Computed values

At the MACE-MPA-0 (machine-learned potential) level, Sn5Ge3O8 (No. 99) (ordered, space group P4mm, 33% unlike pairs) (remark: doubtful: it includes the strain energy of another functional's geometry) shows an energy per atom referenced to the P4mm-ordered phase with 50% unlike pairs of 6.004 meV per atom.